r2SCAN+rVV10 predicts that PdS6Br2 (P-1) (+0.5% uniaxial strain along [001]) has a hole mass (harmonic mean over directions) of 1.292 m_e, an energy relative to the unstrained cell of 0.019 meV/atom and a uniaxial stress, positive in tension of 0.091 GPa. r2SCAN+SOC gives trinickel aluminide (Ni3Al) (I4/mmm) (remark: doubtful: the average over energy may be far from the value at the Fermi level itself, and can even change the other way) a density of states within about 0.2 eV of the Fermi level of 1.252 states/eV per atom. r²SCAN gives AgCu2Sn5 (Cm) an energy of formation of 0.2 eV/atom. SevenNet-0 (machine-learned potential) gives Mn2InN (P63/mmc) (remark: not the ground state) an elastic constant C44 of 14.03 GPa, a Poisson's ratio (Hill average) of 0.358, a longitudinal speed of sound in a polycrystal of 3.796 km/s, a transverse speed of sound in a polycrystal of 1.784 km/s and an elastic Debye temperature of 257.8 K. HSE gives RbLiAg2Se2 (C2/m) an energy of formation of -0.7 eV/atom. GGA-PBEsol predicts that Sn5Ge3Pb4 (P3m1) has a volume of 33 Å³/atom. GGA-PBEsol gives WAu2Ni2 (C2/m) a density of states within about 0.2 eV of the Fermi level of 0.448 states/eV per atom. MACE-MPA-0 (machine-learned potential) gives Pt2SnSi (P21/m) a volume of 18 Å³/atom. GGA-PBEsol gives Hf2FeMg (P4/mmm) a bulk modulus of 93 GPa. r²SCAN gives EuCoZn3 (Pm-3m) (at 15 GPa) a net moment of 1.3 μB/atom. MACE-MPA-0 (machine-learned potential) predicts that BaCuZn2 (R3m) has an elastic Debye temperature of 206.6 K. r²SCAN predicts that LiTa3O8 (P21/c) has a mean distance from the Ta site to its first shell of neighbours of 1.986 Å. r²SCAN gives Y2Ti2Rh3 (R-3m) a density of states within about 0.2 eV of the Fermi level of 0.576 states/eV per atom. evGW@r2SCAN gives In2Ga3P4As (Cm) (at 2 GPa) a calculated smallest direct gap of 2.074 eV. MS1 predicts that Ge3Si2C (P3m1) (+4.5% shear strain between [11-20] and [0001]) has a density of states within about 0.2 eV of the Fermi level of 0.080 states/eV per atom. Measurements on unstrained ZnSiAs2 (chalcopyrite, I-42d) find a smallest direct gap of 2.13 eV (300 K, A transition, pseudodirect material). PBEsol+D3(BJ) predicts that chalcopyrite zinc silicon arsenide (-3.6% biaxial strain in the (110) plane) has a calculated smallest direct gap of 0.716 eV. GGA-PBEsol predicts that Mn2Fe5Pt (Imm2) (on the lattice of Mn2Fe5Ni) has a density of states within about 0.2 eV of the Fermi level of 1.139 states/eV per atom. r²SCAN predicts that HfTi5Ga4 (P4/m) has a density of states within about 0.2 eV of the Fermi level of 1.022 states/eV per atom. EAM (force field) gives Pt4CoNi (P4/nmm) (+1.5% shear strain between [110] and [001]) an energy relative to the unstrained cell of 0.886 meV/atom and a shear stress of 1.399 GPa. GGA-PBEsol predicts that SrCaB4C4 (P4/mcc) has a highest zone-centre vibration of the computed cell of 1284 cm⁻¹, an energy relative to the I422 order of -1.265 meV/atom and a hole mass (harmonic mean over directions) of 0.558 m_e. HSE12 predicts that Sc6In2N (Fm-3m) has a calculated band gap of 0.0 eV. optB88-vdW predicts that Pb2Cd4Se3Te3 (Cm) (remark: doubtful) has a hole mass (harmonic mean over directions) of 0.637 m_e. HSE gives In3AsSb2 (P-3m1) (+1.6% uniaxial strain along [0001]) a calculated band gap of 0.0 eV. SOGGA predicts that TiPdAu (I4mm) (-3% uniaxial strain along [110], other dimensions held) has a density of states within about 0.2 eV of the Fermi level of 0.488 states/eV per atom, a mean Fermi velocity of 3.795 10⁵ m/s, an energy relative to the unstrained cell of 16.94 meV/atom and a uniaxial stress, positive in tension of -11.81 GPa.